When Ta (space group Im-3m) (in uniaxial strain normal to (100), lateral lattice held) is calculated with r2SCAN meta-GGA, the longitudinal stiffness coefficient in the linear elastic regime is 270 GPa.